{"compound": "MgAg₂SiS₄", "space_group": "I4̄, tetragonal", "method": "DD-RSH-CAM", "computed smallest direct gap [eV]": 3.834}
{"compound": "ordered Mg₀.₅Zn₀.₅SiSb₁.₅P₀.₅", "space_group": "P1, triclinic", "system": "-1.6% uniaxial strain along [001]", "method": "DFT (PBEsol)", "lowest optical phonon at the zone centre (negative if imaginary) [cm⁻¹]": 50.33}
{"compound": "ZrMo₂B₂", "space_group": "I4/mmm, tetragonal", "method": "SevenNet-0 (machine-learned potential)", "remark": "without LO-TO splitting", "highest zone-center phonon frequency [cm-1]": 817}
{"compound": "Hf₂Zr₄Ga₃N₃", "space_group": "P1, triclinic", "method": "r²SCAN+SOC", "density of states within about 0.4 eV of the Fermi level [states/eV per atom]": 0.354, "energy of mixing from Hf2GaN and Zr2GaN in the R3m structure [meV/atom]": -0.747}
{"compound": "ordered Cd₀.₂₅Hg₀.₇₅Te", "space_group": "R3m, rhombohedral", "system": "at 0.5 GPa", "method": "DFT (PBEsol)", "lowest optical phonon at the zone centre (negative if imaginary) [cm⁻¹]": 17.79}
{"compound": "ordered Ta₀.₅Nb₀.₅Ga", "space_group": "Pm, monoclinic", "method": "r2SCAN meta-GGA", "volume [Å³/atom]": 16.3}
{"compound": "Co₂PdSn₄", "space_group": "R3̄m, rhombohedral", "system": "+2.25% biaxial strain in the (0001) plane", "method": "MACE-MPA-0 (machine-learned potential)", "energy relative to the unstrained cell [meV/atom]": 8.538, "mean in-plane stress, positive in tension [GPa]": 3.081}
{"compound": "HfIrCu", "space_group": "Cmcm, orthorhombic", "system": "-0.8% biaxial strain in the (010) plane", "method": "r2SCAN meta-GGA", "longest distance from Ir to its first shell of neighbours [Å]": 3.101, "strain normal to the (010) plane [%]": 0.931}
{"compound": "BeZnBr₄", "space_group": "I222, orthorhombic", "method": "LAK", "computed band gap [eV]": 4.82}
{"compound": "YRh₃P", "space_group": "I4mm, tetragonal", "method": "r2SCAN meta-GGA", "formation energy [eV/atom]": -1.00}
{"compound": "FeRh₄Ge₃", "space_group": "P4/mmm, tetragonal", "method": "rev-vdW-DF2", "remark": "doubtful: it includes the strain energy of another functional's geometry", "formation energy [eV/atom]": -0.25}
{"compound": "RbK₂TeH", "space_group": "P4/mmm, tetragonal", "method": "r²SCAN0+SOC", "computed band gap [eV]": 4.24}